DFT results

## orthorhombic Ge1 K1 N1 O1(100) surface in Pca2_1, film thickness 11.5 Å
HISS+SOC results
ionization potential: 5.99 eV

## trigonal As1 Bi1 Hg1(11-20) surface in P3m1, film thickness 4.1 Å
r2SCAN meta-GGA results
surface energy: 0.21 J/m²

## tetragonal Au1 Pd2 Sc5 in I4/mcm, neutral Pd_Sc center (12-fold site), simulation box of 32 atoms
r2SCAN meta-GGA results
density of states within about 0.4 eV of the Fermi level: 0.965 states/eV per atom

## Ge3Si2C in P3m1, (11-20) surface, 3.7 Å film
DFT (PBEsol) results
surface energy: 0.52 J/m²

## BiFeO3 in R-3c
r2SCAN meta-GGA results
net moment: 1.00 μB per atom
measured: BiFeO3 (perovskite): saturation moment per atom = 0.01 μB (in a saturating field, 5 K, weak ferromagnetism of canted antiferromagnet, epitaxial film, SQUID magnetometry)

## Pd7SnP2Te2 in I4/mmm
DFT (PBEsol) results
density of states within about 0.4 eV of the Fermi level: 0.377 states/eV per atom

## rhombohedral Fe1 Ga1 in R-3m, Pb_Fe center (site 1 of 3), site fraction 1/13
DFT (PBEsol) results
density of states within about 0.4 eV of the Fermi level: 0.707 states/eV per atom
spin polarisation near the Fermi level: -47.28 %
net spin moment of the cell: 23.04 μB
largest spin moment on one atom: 2.111 μB

## rhombohedral Ga1 In1 O4 Zn1 in R3m, neutral N_i center, relative to the pure elements, supercell of 28 atoms
DFT (PBEsol) results
defect formation energy: 4.66 eV

## triclinic Cl3 Mo1 N1 in P-1, neutral V_Mo center (site 2 of 2), simulation box of 40 atoms
r²SCAN+rVV10 results
remark: doubtful: the result may have an error that comes from the set-up or the analysis
mean outward shift of the defect site's first shell of neighbours: -0.422 Å

## orthorhombic Ru6 Sc5 Ti1 in Cmmm, neutral Ru_Sc center (site 3 of 3), simulation box of 36 atoms
DFT (PBEsol) results
density of states within about 0.4 eV of the Fermi level: 0.741 states/eV per atom

## cubic Cd4 Se3 Te1 in P-43m
BLYP results
calculated band gap: 0.31 eV

## cubic Pd1 V2 in Fd-3m
r2SCAN meta-GGA results
density of states within about 0.4 eV of the Fermi level: 0.902 states/eV per atom

## monoclinic Ag1 Cu1 S4 Sn1 Zn1 in P2_1
r²SCAN+SOC results
energy of mixing from Cu2ZnSnS4 and Ag2ZnSnS4 in the Pmc21 structure: 2.034 meV/atom

## monoclinic Al5 As5 Ga1 Sb1 in Pm, Sn_As center (site 5 of 5), site fraction 1/20
r2SCAN meta-GGA results
substitution energy: 2.52 eV

## hexagonal C1 Nb1 Sn1 Ti1 in P-6m2
BEEF-vdW results
density of states within about 0.4 eV of the Fermi level: 0.563 states/eV per atom

## monoclinic Ag5 Cu3 in Cm
r2SCAN meta-GGA results
lattice constant a: 5.632 Å
lattice constant b: 5.632 Å
lattice constant c: 8.136 Å

## orthorhombic N3 Sc2 Zr1(001) surface in Immm, film thickness 9.5 Å
HSE12s results
remark: doubtful: it includes the strain energy of another functional's geometry
surface energy: 2.88 J/m²

## hexagonal K1 O2 Y1 in P6_3/mmc
r²SCAN+D3(BJ) results
volume: 15.8 Å³ per atom

## CuIrS2 in C2/m
BLYP results
remark: doubtful: it includes the strain energy of another functional's geometry
energy of formation: -0.17 eV per atom

## hexagonal In4 Pd2 Sc3 in P-6, neutral Pd_Sc center, relative to the pure elements, supercell of 27 atoms
MACE-MPA-0 (machine-learned potential) results
defect formation energy: 0.85 eV

## tetragonal Hg1 Si1 Te4 Tl2 in I-42m
PET-OMat-S (machine-learned potential) results
remark: without LO-TO splitting
top optical phonon: 326 cm⁻¹

## Ba3In2Sn3 in P21/m
DFT (PBEsol) results
density of states within about 0.4 eV of the Fermi level: 0.440 states/eV per atom

## monoclinic Mo1 Se8 Ti1 Zr2 in C2/m, ultrathin sheet, 1L
rVV10 results
cleavage energy: 0.47 J/m²

## NiAg2Al4 in I4mm, neutral Ni-on-Ag antisite (site 2 of 2), 35-atom cell
DFT-LDA results
density of states within about 0.4 eV of the Fermi level: 0.391 states/eV per atom

## Sr4CaO5 in I4/m, (001) surface, 10.1 Å film
MACE-MPA-0 (machine-learned potential) results
surface energy: 0.53 J/m²

## rhombohedral K1 O2 Rh1 in R-3m, Pt_Rh center, site fraction 1/7
DD-RSH-CAM results
remark: doubtful
calculated widest gap near the Fermi level: 2.247 eV

## omega-Ti(10-11) surface, film thickness 20.5 Å
r²SCAN+rVV10 results
density of states within about 0.2 eV of the Fermi level: 1.053 states/eV per atom

## SrPdNiAl5 in Imm2
r²SCAN+rVV10 results
calculated band gap: 0.00 eV

## tetragonal Au1 Cu1 Ga2 La1(110) surface in P4/nmm, film thickness 6.5 Å
HSE06 hybrid DFT results
density of states within about 0.2 eV of the Fermi level: 0.682 states/eV per atom

## tetragonal Ga9 Y1 Zr2 in P4/mmm, neutral V_Zr center, simulation box of 24 atoms
DFT (PBEsol) results
remark: doubtful
density of states within about 0.4 eV of the Fermi level: 0.369 states/eV per atom

## tetragonal Al4 In1 Sb5(100) surface in I-4m2, film thickness 6.6 Å
HSE06 hybrid DFT results
calculated smallest direct gap: 0.996 eV

## TiNbSb in P4/nmm, (100) surface, 8.8 Å film
vdW-DF3-opt2 results
work function: 4.01 eV